Simulation summary

spin-polarized r2SCAN+rVV10 on geometries relaxed without spin predicts that a shorted capacitor of tetragonal (P4mm) BaTiO3 (001) between VN(001) electrodes (16 cation planes thick, ending in TiO2 below and BaO above, rock-salt VN strained to fit the film, abrupt single-domain model) (remark: not checked against measurements) has an energy difference between the polarities (polarized up minus down) of -0.10 J/m².
spin-polarized r2SCAN+rVV10 on geometries relaxed without spin predicts that a short-circuited metal-insulator-metal stack (metal: Pt(111), insulator: wurtzite Al$_{0.67}$Sc$_{0.33}$N(0001)) (8 cation planes thick, ordered alloy with zigzag chains of the rarer cation, fcc Pt strained to fit the film, abrupt single-domain model, with Ta in place of the metal of the electrode's first plane at its top interface) (remark: not checked against measurements; an electrode reconstructed) has an energy difference between the polarities (polarized up minus down) of 2.35 J/m².